First-principles data

## C7H5AlCl2O2 (space group P-1)
r²SCAN results
E$_g$ (r2SCAN, no SOC): 3.38 eV

## cesium lithium molybdate (CsLiMoO$_4$) (space group P6$_3$, hexagonal)
r²SCAN results
electric field gradient V$_{zz}$ at Cs: -3.52 ×10²¹ V/m²
asymmetry parameter of the electric field gradient at Cs: 0.00
absolute value of the nuclear quadrupole coupling constant of cesium: 0.292 MHz
highest zero-field quadrupole resonance frequency of the Cs nuclei: 0.063 MHz
electric field gradient V$_{zz}$ at Li: 0.018 ×10²¹ V/m²
asymmetry parameter of the electric field gradient at Li: 0.00

## ScAuSi (space group P$\bar{6}$m2, hexagonal)
r²SCAN results
mean atoms-in-molecules (AIM) charge on Sc: 1.63 e
mean atoms-in-molecules (AIM) charge on Au: -1.51 e
mean atoms-in-molecules (AIM) charge on Si: -0.12 e

## Na$_2$UN$_3$ (space group C2/m, monoclinic)
r²SCAN results
m*$_{DOS}$ (electrons): 2.7 mₑ
effective DOS N$_c$ (T = 300 K): 1.1e+20 cm⁻³
spacing of the two lowest CBs: 1.56 eV
m$_h$*: 1.7 mₑ
m$_{dh}$*: 2.3 mₑ
effective valence band density of states (300 K): 8.8e+19 cm⁻³